Computed values

1. excess nitrogen atom in a-Ta4N5, averaged over cells, excluding ZPE: DFT-r2SCAN (remark: not checked against measurements; the glass itself settled at a site, which makes this unsure; a most stable site has a host atom moved to another place, and a lower one may have been missed; a learned potential made the glass) ΔE_sol per atom from N2(g) at the lowest-energy site -1.82 eV
2. excess fluorine atom in a-TiN, most favorable site in a single supercell, 2.07, 2.14 and 2.57 Å from nearby Ti atoms, zero-point energy not included: RPBE on rescaled r²SCAN geometries (remark: not checked against measurements; a cell of the glass isn't fully settled; a most stable site has a host atom moved to another place, and a lower one may have been missed; a learned potential made the glass) ΔE_sol per atom from F2(g) at the lowest-energy site -4.20 eV
3. excess oxygen atom in a-Ta50C25N25, averaged over cells, excluding ZPE: RPBE on rescaled r²SCAN geometries (remark: not checked against measurements; a most stable site has a host atom moved to another place, and a lower one may have been missed; a learned potential made the glass) E_sol (most stable site, per atom, vs. triplet O2 gas) -3.22 eV
4. excess carbon atom in a-WSi2, in one cell, at the most stable site, with nearby atoms Si 1.96, W 2.07, W 2.09, W 2.11, W 2.11 Å away, without zero-point energy: PBEsol on rescaled r²SCAN geometries (remark: not checked against measurements; a learned potential made the glass) solution energy at the most stable site (per atom, from diamond) 0.20 eV
5. excess oxygen atom in a-TiSi, averaged over cells, excluding ZPE: DFT-r2SCAN (remark: not checked against measurements; a site's energy may be too low, if the glass itself settled; a most stable site has a host atom moved to another place, and a lower one may have been missed; a learned potential made the glass) E_sol (most stable site, per atom, vs. triplet O2 gas) -4.04 eV
6. an extra Cl atom in amorphous WSi2, in one cell, at the most stable site, with nearby atoms W 2.38, W 2.45, Si 2.92 Å away, without zero-point energy: PBEsol on rescaled r²SCAN geometries (remark: not checked against measurements; a site's energy may be too low, if the glass itself settled; a most stable site has a host atom moved to another place, and a lower one may have been missed; a learned potential made the glass) ΔE_sol per atom from Cl2(g) at the lowest-energy site 0.44 eV
7. excess oxygen atom in a-Ta50Si20N30, averaged over cells, excluding ZPE: RPBE on rescaled r²SCAN geometries (remark: not checked against measurements; the glass itself settled at a site, which makes this unsure; a learned potential made the glass) E_sol (most stable site, per atom, vs. triplet O2 gas) -2.76 eV
8. excess carbon atom in a-Ta4N5, in one cell, at the most stable site, with nearby atoms Ta 1.98, Ta 2.03, Ta 2.24, Ta 2.28, Ta 2.33 Å away, without zero-point energy: DFT-r2SCAN (remark: not checked against measurements; a learned potential made the glass) solution energy at the most stable site (per atom, from diamond) -0.21 eV
9. an extra O atom in amorphous Ir45Ta55, in one cell, at the most stable site, with nearby atoms Ta 2.05, Ta 2.07, Ta 2.08, Ta 2.10 Å away, without zero-point energy: PBEsol on rescaled r²SCAN geometries (remark: not checked against measurements; a learned potential made the glass) E_sol (most stable site, per atom, vs. triplet O2 gas) -3.22 eV
10. excess hydrogen atom in a-WSi2, averaged over cells, excluding ZPE: DFT-r2SCAN (remark: not checked against measurements; a cell of the glass isn't fully settled; a learned potential made the glass) ΔE_sol per atom from H2(g) at the lowest-energy site 0.04 eV
11. excess oxygen atom in a-Ta75Si25, in one cell, at the most stable site, with nearby atoms Ta 2.11, Ta 2.11, Ta 2.14, Ta 2.16, Ta 2.16 Å away, without zero-point energy: DFT-r2SCAN (remark: not checked against measurements; the glass itself settled at a site, which makes this unsure; a learned potential made the glass) E_sol (most stable site, per atom, vs. triplet O2 gas) -4.03 eV
12. excess oxygen atom in a-Ru37Ta37N26, in one cell, at the most stable site, with nearby atoms Ru 2.04, Ta 2.05, Ta 2.11, Ta 2.12 Å away, without zero-point energy: PBEsol on rescaled r²SCAN geometries (remark: not checked against measurements; a learned potential made the glass) E_sol (most stable site, per atom, vs. triplet O2 gas) -3.28 eV
13. an extra N atom in amorphous WN, in one cell, at the most stable site, with nearby atoms W 1.99, W 1.99, W 2.07, W 2.23 Å away, without zero-point energy: PBEsol on rescaled r²SCAN geometries (remark: not checked against measurements; a learned potential made the glass) ΔE_sol per atom from N2(g) at the lowest-energy site -0.71 eV
14. excess hydrogen atom in a-Pd78Cu6Si16, energetically most favourable site in one cell, with palladium neighbours 1.80, 1.84, 1.92 and 1.99 Å away, ZPVE omitted: RPBE on rescaled r²SCAN geometries (remark: the same calculation in r2SCAN missed its lab check on diffusion barriers; a learned potential made the glass) ΔE_sol per atom from H2(g) at the lowest-energy site -0.10 eV
15. excess nitrogen atom in a-Ta2N, in one cell, at the most stable site, with nearby atoms Ta 2.08, Ta 2.09, Ta 2.10, Ta 2.18, Ta 2.28 Å away, without zero-point energy: DFT-r2SCAN (remark: not checked against measurements; a learned potential made the glass) ΔE_sol per atom from N2(g) at the lowest-energy site -2.32 eV
16. excess oxygen atom in a-W4N, averaged over cells, excluding ZPE: DFT-r2SCAN (remark: not checked against measurements; the glass itself settled at a site, which makes this unsure; a most stable site has a host atom moved to another place, and a lower one may have been missed; a learned potential made the glass) E_sol (most stable site, per atom, vs. triplet O2 gas) -2.81 eV
17. excess oxygen atom in a-Ta50N32O18, energetically most favourable site in one cell, with tantalum neighbours 2.00, 2.09, 2.11 and 2.17 Å away, ZPVE omitted: PBEsol on rescaled r²SCAN geometries (remark: not checked against measurements; a learned potential made the glass) E_sol (most stable site, per atom, vs. triplet O2 gas) -4.32 eV
18. excess chlorine atom in a-TaN, in one cell, at the most stable site, with nearby atoms Ta 2.45, Ta 2.53, N 2.58, N 2.74, Ta 2.75, N 2.76, Ta 2.78 Å away, without zero-point energy: PBEsol on rescaled r²SCAN geometries (remark: not checked against measurements; a learned potential made the glass) ΔE_sol per atom from Cl2(g) at the lowest-energy site -1.17 eV
19. excess nitrogen atom in a-WSi2, averaged over cells, excluding ZPE: RPBE on rescaled r²SCAN geometries (remark: not checked against measurements; a learned potential made the glass) ΔE_sol per atom from N2(g) at the lowest-energy site -0.31 eV
20. excess boron atom in a-MoN, in one cell, at the most stable site, with nearby atoms N 1.45, N 1.46, N 1.47, Mo 2.47, Mo 2.47, Mo 2.48 Å away, without zero-point energy: DFT-r2SCAN (remark: not checked against measurements; a learned potential made the glass) solution energy at the most stable site (per atom, from α-rhombohedral B) -0.15 eV
21. excess hydrogen atom in a-Ni50Zr50, averaged over cells, excluding ZPE: RPBE on rescaled r²SCAN geometries (remark: the same calculation in r2SCAN missed its lab check on diffusion barriers; the glass itself settled at a site, which makes this unsure; a learned potential made the glass) ΔE_sol per atom from H2(g) at the lowest-energy site -0.66 eV
22. excess oxygen atom in a-Ta36Si14N50, in one cell, at the most stable site, with nearby atoms Si 1.73, Ta 2.00, Ta 2.64 Å away, without zero-point energy: DFT-r2SCAN (remark: not checked against measurements; a learned potential made the glass) E_sol (most stable site, per atom, vs. triplet O2 gas) -4.02 eV
23. excess nitrogen atom in a-TaN, in one cell, at the most stable site, with nearby atoms Ta 2.14, Ta 2.18, Ta 2.18, Ta 2.21, Ta 2.22, Ta 2.39 Å away, without zero-point energy: PBEsol on rescaled r²SCAN geometries (remark: not checked against measurements; a learned potential made the glass) ΔE_sol per atom from N2(g) at the lowest-energy site -1.86 eV
24. an extra H atom in amorphous Ta36Si14N50, mean over cells, without zero-point energy: DFT-r2SCAN (remark: not checked against measurements; a cell of the glass isn't fully settled; a learned potential made the glass) ΔE_sol per atom from H2(g) at the lowest-energy site -0.55 eV